First-principles data

body-centered tetragonal indium was studied in GGA-PBEsol, where its elastic constant C44 equals 12.97 GPa. Measurements on it find a C44 of 6.52 GPa (tetragonal, single crystal).

t-zirconia was studied in GW (G₀W₀@PBE), where its theoretical band gap equals 5.53 eV. When it is measured, the band gap is 5.8 eV (tetragonal).

Within GGA-PBEsol, Mg2OsH6 (space group Fm-3m) (ε_biax = -1% in the (111) plane) is found to have a lowest optical phonon at the zone centre (negative if imaginary) of 178.2 cm⁻¹.

Sc3GaN4 (space group P4/mmm) was studied in GGA-PBE (remark: doubtful: it includes the strain energy of another functional's geometry), where its formation energy equals -1.61 eV per atom.

CdMnSe2 (space group R-3m) was studied in GGA-PBEsol, where its lattice constant a equals 3.862 Å, its lattice constant c equals 19.18 Å, its density equals 6.541 g/cm³, its mean distance to the nearest neighbour equals 2.708 Å, its shortest distance from Cd to its first shell of neighbours equals 2.819 Å and its longest distance from Cd to its first shell of neighbours equals 2.819 Å.

Be12Ta (space group I4/mmm) ((100) biaxial strain, ε_∥ = +4.5%, ε_⊥ = 0) was studied in GGA-PBEsol, where its mean distance to the nearest neighbour equals 2.217 Å, its shortest distance from Ta to its first shell of neighbours equals 2.556 Å and its longest distance from Ta to its first shell of neighbours equals 2.861 Å.

Within GGA-PBE, Fe3Pt6Ni2Ag (space group C2/m) (ε_biax = -1.2% in the (010) plane) is found to have a magnetic moment of 1.12 μB per atom.

CuIn2 (space group P-3m1) was studied in PET-MAD-S 1.6 (machine-learned potential), where its lowest optical phonon at the zone centre (negative if imaginary) equals 61.51 cm⁻¹.